Compound & Case & Functional & Remark & Result \\
\hline
the aqueous cleavage of the Si-H bond of Si(OH)2F-H by HF2⁻ & 3 further explicit waters, etchant at 1 mol/L, associative path & DLPNO-CCSD(T)/CBS//B3LYP-D4 plus ωB97M-V/SMD solvation & this method missed its lab check & Gibbs free energy barrier at 25 °C (largest rise from the reactants or any preceding minimum) 59.2 kJ mol⁻¹; base-10 logarithm of the per-bond Eyring rate in s⁻¹ at 25 °C and an etchant concentration of 1 mol L⁻¹ 2.4 \\
the aqueous cleavage of the Si-Br bond of Si(SiH3)3-Br (a cluster model of silicon after a halogen's etch) by OH⁻ & 3 further explicit waters, etchant at 1 mol/L, direct path with no adduct & LC-ωPBE-D3(BJ)/SMD//B3LYP-D4 & this method missed its lab check; rough, as its top isn't a saddle & Gibbs free energy barrier at 25 °C (largest rise from the reactants or any preceding minimum) 44.6 kJ mol⁻¹; base-10 logarithm of the per-bond Eyring rate in s⁻¹ at 25 °C and an etchant concentration of 1 mol L⁻¹ 5.0 \\
HF-mediated Si–O bond hydrolysis in Si(OSiH$_3$)F$_2$–OSiH$_3$ (SiO$_2$ cluster model) in water & with 3 extra explicit solvent waters and 1 molar etchant, a second alternative (associative) to the lowest-lying pathway found & r2SCAN-D4/SMD//B3LYP-D4 & this method missed its lab check & Gibbs free energy barrier at 25 °C (largest rise from the reactants or any preceding minimum) 55.5 kJ mol⁻¹ \\
aqueous B(OH)F-OSi(OH)$_3$ + H2O reaction with H$_3$PO$_4$ assistance (B-O cleavage, borosilicate glass cluster model) & with 3 extra explicit water molecules and 1 M etchant, via an associative route other than the lowest route identified & r2SCAN-D4/SMD//B3LYP-D4 & this method missed its lab check & Gibbs free energy barrier at 25 °C (largest rise from the reactants or any preceding minimum) 54.2 kJ mol⁻¹ \\
B–N bond cleavage in B(OH)$_2$-NHSiH$_3$ (a cluster model of SiBN) by HF together with H$_3$O⁺ in aqueous solution & extra explicit H2O: 3, etchant: 1 mol/L, preassociated, mechanism: associative & ωB97M-V/C-PCM//B3LYP-D4 & this method missed its lab check & Gibbs free energy barrier at 25 °C (largest rise from the reactants or any preceding minimum) 34.7 kJ mol⁻¹; log10 of the pseudo-first-order Eyring rate constant per bond in s⁻¹ at 25 °C and 1 mol/L preassociated etchant 6.7 \\
reaction in water in which H$_2$O$_2$, acting with NH$_3$, oxidizes the Ge–Si bond of GeH$_2$(SiH$_3$)-SiH$_3$ (a molecular model of SiGe) & stepwise oxidation by 1 molar preassociated etchant with 3 added explicit waters & r2SCAN-D4/SMD//B3LYP-D4 & this method missed its lab check; the vibrations don't confirm a saddle; ωB97M-V's barriers for Ge and SiGe are far above those from measured etch rates & Gibbs free energy barrier at 25 °C (largest rise from the reactants or any preceding minimum) 76.4 kJ mol⁻¹; log10 of the pseudo-first-order Eyring rate constant per bond in s⁻¹ at 25 °C and 1 mol/L preassociated etchant -0.6 \\
the aqueous cleavage of the Ga-N bond of Ga(OH)2(H2O)-NHGa(OH)2(H2O) (a cluster model of GaN) by HF2⁻ & 3 further explicit waters, etchant at 1 mol/L, a path on which the metal first binds the new group & LC-ωPBE-D3(BJ)/SMD//B3LYP-D4 & this method missed its lab check; the metal has fewer neighbors than in many solids, so may react far more easily than its film; the metal may hold too few waters; ωB97M-V's barriers on metals are below measured ones; forms with a further bridge, which can be much lower, were left out & Gibbs free energy barrier at 25 °C (largest rise from the reactants or any preceding minimum) 62.9 kJ mol⁻¹; base-10 logarithm of the per-bond Eyring rate in s⁻¹ at 25 °C and an etchant concentration of 1 mol L⁻¹ 1.8 \\
Si–F bond-breaking reaction of Si(OH)$_3$-F with water in the aqueous phase & associative reaction in pure water with 3 more waters included explicitly & LC-ωPBE-D3(BJ)/SMD//B3LYP-D4 & this method missed its lab check & Gibbs free energy barrier at 25 °C (largest rise from the reactants or any preceding minimum) 76.8 kJ mol⁻¹; base-10 logarithm of the per-bond Eyring rate (s⁻¹) in neat water at 25 °C -0.7 \\
the aqueous cleavage of the Si-Si bond of Si(SiH3)(SnH3)(OH)-SiH3 (a cluster model of SiGeSn) by F⁻ & 3 further explicit waters, etchant at 1 mol/L, an alternative to the lowest path found, associative path & ωB97M-V/SMD//B3LYP-D4 & this method missed its lab check & Gibbs free energy barrier at 25 °C (largest rise from the reactants or any preceding minimum) 71.4 kJ mol⁻¹ \\
Si–O bond cleavage in Si(OH)F$_2$-OSi(OH)$_3$ (a cluster model of SiO$_2$) by HF in aqueous solution & with 3 extra explicit water molecules and 1 M etchant, via an associative route other than the lowest route identified & LC-ωPBE-D3(BJ)/SMD//B3LYP-D4 & this method missed its lab check & Gibbs free energy barrier at 25 °C (largest rise from the reactants or any preceding minimum) 38.2 kJ mol⁻¹ \\
the aqueous cleavage of the Si-O bond of SiF3-OSiH3 (a cluster model of SiO2) by water (helped by H2PO4⁻) & 3 further explicit waters, etchant at 1 mol/L, associative path & r2SCAN-D4/SMD//B3LYP-D4 & this method missed its lab check & Gibbs free energy barrier at 25 °C (largest rise from the reactants or any preceding minimum, including off-path minima) 48.1 kJ mol⁻¹; base-10 logarithm of the per-bond Eyring rate in s⁻¹ at 25 °C and an etchant concentration of 1 mol L⁻¹ 4.4 \\
Ge–Si bond cleavage in GeH$_2$(SiH$_3$)-SiH$_3$ (a cluster model of SiGe) by OH⁻ in aqueous solution & 3 extra explicit H2O, [etchant] = 1 M, direct route, no adduct & ωB97M-V/C-PCM//B3LYP-D4 & this method missed its lab check; ωB97M-V's barriers for Ge and SiGe are far above those from measured etch rates & Gibbs free energy barrier at 25 °C (largest rise from the reactants or any preceding minimum) 116.8 kJ mol⁻¹; base-10 logarithm of the per-bond Eyring rate in s⁻¹ at 25 °C and an etchant concentration of 1 mol L⁻¹ -7.7 \\
the aqueous cleavage of the Ge-F bond of Ge(OH)3-F by H2O2 (keeping its O-O bond) & 3 further explicit waters, etchant at 1 mol/L, associative path & LC-ωPBE-D3(BJ)/SMD//B3LYP-D4 & this method missed its lab check & Gibbs free energy barrier at 25 °C (largest rise from the reactants or any preceding minimum) 55.1 kJ mol⁻¹; base-10 logarithm of the per-bond Eyring rate in s⁻¹ at 25 °C and an etchant concentration of 1 mol L⁻¹ 3.1 \\
the aqueous cleavage of the Si-O bond of Si(NH2)3-OSiH3 (a cluster model of silicon oxynitride) by F⁻ & 3 further explicit waters, etchant at 1 mol/L, associative path & ωB97M-V/C-PCM//B3LYP-D4 & this method missed its lab check & Gibbs free energy barrier at 25 °C (largest rise from the reactants or any preceding minimum) 71.4 kJ mol⁻¹; base-10 logarithm of the per-bond Eyring rate in s⁻¹ at 25 °C and an etchant concentration of 1 mol L⁻¹ 0.3 \\
Si–O bond cleavage in Si(OH)$_2$F-OSiH$_3$ (a cluster model of SiO$_2$) by HF$_2$⁻ in aqueous solution & with 3 extra explicit water molecules and 1 M etchant, via an associative route & r2SCAN-D4/SMD//B3LYP-D4 & this method missed its lab check & Gibbs free energy barrier at 25 °C (largest rise from the reactants or any preceding minimum) 32.5 kJ mol⁻¹; base-10 logarithm of the per-bond Eyring rate in s⁻¹ at 25 °C and an etchant concentration of 1 mol L⁻¹ 7.1 \\
aqueous Si-Br bond breaking on post-halogen-etch Si (SiH$_2$(SiH$_3$)-Br cluster) with HF as the attacking species & with 3 extra explicit water molecules and 1 M etchant, via an associative route & ωB97M-V/SMD//B3LYP-D4 & this method missed its lab check; rough, as its top isn't a saddle & Gibbs free energy barrier at 25 °C (largest rise from the reactants or any preceding minimum) 30.4 kJ mol⁻¹; base-10 logarithm of the per-bond Eyring rate in s⁻¹ at 25 °C and an etchant concentration of 1 mol L⁻¹ 7.5 \\
aqueous cleavage of the Si-N bond of Si(SiH3)(NH2)2-NHSiH3 (a cluster model of silicon-rich nitride) by water (helped by H3PO4) & with 3 extra explicit solvent waters and 1 molar etchant, a second alternative (associative) to the lowest-lying pathway found & ωB97M-V/C-PCM//B3LYP-D4 & this method missed its lab check; ωB97M-V's Si-N barriers are far below those from measured etch rates & Gibbs free energy barrier at 25 °C (largest rise from the reactants or any preceding minimum) 76.1 kJ mol⁻¹ \\
aqueous oxidation of the Si-P bond of SiH2(OH)-PH2 (a cluster model of phosphorus-doped silicon) by HO2⁻ & 3 additional explicit water molecules, 1 M etchant, stepwise oxidation & LC-ωPBE-D3(BJ)/SMD//B3LYP-D4 & this method missed its lab check & Gibbs free energy barrier at 25 °C (largest rise from the reactants or any preceding minimum) 74.4 kJ mol⁻¹; base-10 logarithm of the per-bond Eyring rate in s⁻¹ at 25 °C and an etchant concentration of 1 mol L⁻¹ -0.2 \\
Si–C bond cleavage by HF in the low-k organosilicate cluster model Si(OH)F$_2$-CH$_3$ in aqueous solution & with 3 extra explicit water molecules and 1 M etchant, via an associative route & ωB97M-V/C-PCM//B3LYP-D4 & this method missed its lab check & Gibbs free energy barrier at 25 °C (largest rise from the reactants or any preceding minimum) 154.7 kJ mol⁻¹; base-10 logarithm of the per-bond Eyring rate in s⁻¹ at 25 °C and an etchant concentration of 1 mol L⁻¹ -14.3 \\
aqueous-phase Si–H bond scission by H2O with HF assistance in the Si model cluster SiH(SiH$_3$)$_2$-H & with 3 extra explicit water molecules and 1 M etchant, via an associative route & ωB97M-V/C-PCM//B3LYP-D4 & this method missed its lab check & Gibbs free energy barrier at 25 °C (largest rise from the reactants or any preceding minimum) 154.5 kJ mol⁻¹; base-10 logarithm of the per-bond Eyring rate in s⁻¹ at 25 °C and an etchant concentration of 1 mol L⁻¹ -14.3 \\
splitting of the Ti–N bond of Ti(OH)$_3$-NH$_2$ (a molecular model of the oxidised surface of titanium nitride) on reaction with HF in water & 3 extra explicit H2O, [etchant] = 1 M, incoming ligand coordinates to the metal first & ωB97M-V/C-PCM//B3LYP-D4 & this method missed its lab check; the metal has fewer neighbors than in many solids, so may react far more easily than its film; the metal may hold too few waters; ωB97M-V's barriers on metals are below measured ones & Gibbs free energy barrier at 25 °C (largest rise from the reactants or any preceding minimum) 29.2 kJ mol⁻¹; base-10 logarithm of the per-bond Eyring rate in s⁻¹ at 25 °C and an etchant concentration of 1 mol L⁻¹ 7.7 \\
aqueous cleavage of the Si-O bond of Si(OSi(OH)3)2(OH)-OSi(OH)3 (a cluster model of SiO2) by OH⁻ & with 3 extra explicit water molecules and 1 M etchant, via an associative route & PBE0-D3(BJ)/SMD//B3LYP-D4 & this method missed its lab check & Gibbs free energy barrier at 25 °C (largest rise from the reactants or any preceding minimum) 73.8 kJ mol⁻¹; base-10 logarithm of the per-bond Eyring rate in s⁻¹ at 25 °C and an etchant concentration of 1 mol L⁻¹ -0.1 \\
the aqueous cleavage of the In-O bond of In(OH)2(H2O)-OSi(OH)3 (a cluster model of a silicate of In) by water & 3 further explicit waters, in pure water, hydrolysis & LC-ωPBE-D3(BJ)/SMD//B3LYP-D4 & this method missed its lab check; the metal has fewer neighbors than in many solids, so may react far more easily than its film; the metal may hold too few waters; ωB97M-V's barriers on metals are below measured ones; forms with a further bridge, which can be much lower, were left out & Gibbs free energy barrier at 25 °C (largest rise from the reactants or any preceding minimum) 30.7 kJ mol⁻¹; base-10 logarithm of the per-bond Eyring rate (s⁻¹) in neat water at 25 °C 7.4 \\
Si–O bond cleavage in Si(OH)$_2$F-OSi(OH)$_3$ (a cluster model of SiO$_2$) by H$_3$PO$_4$ in aqueous solution & with 3 extra explicit water molecules and 1 M etchant, via an associative route other than the lowest route identified & ωB97M-V/SMD//B3LYP-D4 & this method missed its lab check & Gibbs free energy barrier at 25 °C (largest rise from the reactants or any preceding minimum) 65.5 kJ mol⁻¹ \\